Simulation summary

Crystal & Symmetry & Theory & Volume-normalised absorption cross-section of a small spherical particle in water over 400–700 nm [μm²/μm³] & Volume-normalised absorption cross-section of a small spherical particle in water over 700–1350 nm [μm²/μm³] \\
\hline
GdMgPd & P6̄2m & r2SCAN meta-GGA & 25 & 5.5 \\
Mg₃Rh₂CuIn₃ & P6̄2m & r2SCAN meta-GGA & 20 & 3.4 \\
Mo₃N₂ & R3̄c & r2SCAN meta-GGA & 12 & 4.1 \\
Th₂Re₂Si₂C & C2/m & r2SCAN meta-GGA & 9.9 & 3.7 \\